At the optB88-vdW on rev-vdW-DF2 geometries level, an ordered monolayer of the amine C18H39N (R-NH2 → RNH2*, R = octadecyl) on unpassivated (110) face of rutile-structured GeO2 (2.8 × 10¹⁴ molecules/cm², 1 per cell) (remark: this kind of calculation missed its lab check; sensitive to the slab's thickness; such changes were mostly too negative) shows a change in work function on coating (the step in the vacuum level, with no band bending) of -2.76 eV.

According to r2SCAN+rVV10 on rev-vdW-DF2 geometries, an ordered monolayer of the thiol C12H23F3S (R-SH → RS* + ½ H2, R = 12,12,12-trifluorododecyl) on clean Ag(111) (3.97 × 10¹⁴ molecules/cm², 2 per cell) (remark: this kind of calculation missed its lab check; without the metal adatoms that real thiolates bind; such changes were mostly too negative) has a change in work function on coating of 0.49 eV.

According to r2SCAN+rVV10 on rev-vdW-DF2 geometries, an ordered monolayer of the thiol C10H5F17S (R-SH → RS* + ½ H2, R = 1H,1H,2H,2H-perfluorodecyl) on clean TiC(100) (2.68 × 10¹⁴ molecules/cm², 1 per cell) (remark: this kind of calculation missed its lab check; such changes were mostly too negative) has a change in work function on coating of -0.21 eV.

At the optB88-vdW on rev-vdW-DF2 geometries level, an ordered monolayer of the carboxylic acid C11H5F17O2 (R-COOH → RCOO* + ½ H2, R = 1H,1H,2H,2H-perfluorodecyl) on bare ZrN(100) (3.82 molecules per nm², 2 per cell) (remark: this kind of calculation missed its lab check; such changes were mostly too negative; noisy by about 0.05 eV) shows a change in work function on coating of 2.18 eV.